DFT results

| Compound | System | Functional | Remark | C_Q (e²qQ/h) of ²H [MHz] | Electric-field-gradient (EFG) asymmetry η |
|---|---|---|---|---|---|
| amorphous InGaZnO4 | H atom (neighbours Zn at 1.80 Å (which has 4 O), Zn at 1.88 Å (3 O), In at 2.06 Å (4 O); nearest O at 2.61 and 2.76 Å) at an O vacancy holding one H (charge +1; as H on metal; the missing O was bonded to 1 In and 3 Zn; nearest metals Zn at 1.9 Å, Zn at 2.0 Å, In at 2.0 Å, Zn at 2.8 Å and Zn at 3.3 Å) | LAK on r2SCAN geometries | such values missed their lab check, which had only other elements; a learned potential made the glass; includes a lasting rearrangement of the glass | -0.036 | 0.31 |